Calculated properties

compound  system  theory  remark  result
CH3CH2I(ads) → CH2CH2I(ads) + H(ads) on Rh(111) at a PF3 precoverage of 3.0 nm⁻²  slab cell with a surface area of 1.01 nm²  rev-vdW-DF2  this method missed its lab check on clean surfaces' barriers; further bonds break past the saddle  intrinsic activation energy of the surface step, from the adsorbed reactant 0.87 eV; E_TS(covered) − E_TS(clean), both relative to the gas phase 0.59 eV
CH3OH(ads) → CH2OH(ads) + H(ads) on Mo(110) at a C6H6 precoverage of 1.7 nm⁻²  slab cell with a surface area of 1.75 nm²  optB88-vdW//rev-vdW-DF2  the same calculation in rev-vdW-DF2 missed its lab check on clean surfaces' barriers  intrinsic activation energy of the surface step, from the adsorbed reactant 0.75 eV; reverse reaction barrier with respect to separately adsorbed products 1.25 eV